Computed values

N adsorbed on clean W(110), coverage 10.6 nm⁻² (0.85 nm^2 surface supercell) was studied in r²SCAN+rVV10 (remark: a rebuilt layer, which a real surface needn't reach; from a provisional projection), where its mean ICOHP in the starting surface of the tungsten–tungsten back bonds that remain intact, surface W subsequently bonded to 2 added N equals -2.60 eV and its final-state average ICOHP of the unbroken back bonds to W of surface W atoms having 2 added N neighbors equals -1.96 eV.